Simulation summary

According to r2SCAN+U, CaNiPdO4 (Imma) has an E(VB) − E(VB−1) in the spin channel of the valence-band maximum of 0.28 eV. According to r²SCAN, SrMgRh2Ge2 (P4mm) has a modulus of rigidity of 36.3 GPa, a Young's modulus (Y) of 92.2 GPa, a transverse contraction ratio of 0.27, a calculated density of 6.22 g/cm3, a hydrostatic bulk modulus of 61.4 GPa and a universal elastic anisotropy (AU) of 1.3. According to r²SCAN, CuAlCr4Se8 (No. 216) has a magnetisation μ0M of 0.48 T. According to r2SCAN+rVV10, Tl3PaPu2Te6 (C2/m) has a Tl 6s partial density of states at the Fermi level per eV per Tl atom of 0.002, a Tl 6p partial density of states at the Fermi level per eV per Tl atom of 0.015, a Pa 6d partial density of states at the Fermi level per eV per Pa atom of 0.051, a Pa 5f partial density of states at the Fermi level per eV per Pa atom of 0.41, a Pu 6d partial density of states at the Fermi level per eV per Pu atom of 0.059 and a Pu 5f partial density of states at the Fermi level per eV per Pu atom of 4.18. According to r2SCAN+rVV10 shifted to the HSE06 gap, K3Sr2UTe6 (No. 12) has a n∞ of 2.48, an electronic dielectric constant of 6.14, a refractive index at a wavelength of 589 nm of 2.49, a long-wavelength birefringence of 0.121, a Δn(589 nm) of 0.280 and a direct absorption onset at α = 1 μm⁻¹ of 1.57 eV. At the r²SCAN level, Hf5Si3 (No. 193) shows a D(EF) with spin-orbit interaction of 0.38 per eV per atom and a cohesive energy with SOC of 6.30 eV per atom. At the r²SCAN level, Fe3Al8 (C2/c) shows a net magnetization of 0.00 Bohr magnetons per atom. At the r2SCAN+rVV10 shifted to the HSE06 gap level, Cs2RbTl3Br6 (No. 12) shows a direct absorption onset at α = 1 μm⁻¹ of 4.39 eV, a calculated energy difference ΔE (absorption onset minus band gap) of 0.35 eV, a direct absorption onset at α = 10 μm⁻¹ of 4.88 eV, a coefficient of direct absorption for 589 nm light of 0.00 per μm and an ideal PCE at 0.5 μm absorber thickness (direct transitions only) of 0.0 %.